Computed values

| Compound | System | Functional | Remark | Lowest unoccupied level of the slab (after the step, with any gaseous product gone, relative to vacuum) [eV] |
|---|---|---|---|---|
| Ge(100)-(2×1), with one Br on each dimer atom | etch step (*Ge)2(*GeBr)GeBr + HF(g) → (*Ge)2(*GeBr)GeF + HBr(g) (HF replacing Br), 1.28 nm² cell | r2SCAN+rVV10 | its k-points omit Γ, so the gap may be too wide | -4.87 |
| α-cristobalite SiO2(101) slab with 4.9 single Si–OH groups per square nanometer of surface | reaction O-BF2* + H2O → O-BF(OH)* + HF (co-reactant's ligand exchange; following O-H* + BF3 → O-BF2* + HF; the grafted B is bonded to one O of the surface), calculated in a cell of 1.63 square nanometers | HSE06-D3(BJ)//r2SCAN+rVV10 | - | -1.19 |
| Si(100)-(2×1) with a monolayer of hydrogen (one H on every dimerized Si) | reaction Si-H* + B(OEt)3 → Si-B(OEt)2* + EtOH (ligand exchange on a hydrogen-ended surface), calculated in a cell of 1.18 square nanometers | HSE06-D3(BJ)//r2SCAN+rVV10 | its k-points omit Γ, so the gap may be too wide | -2.85 |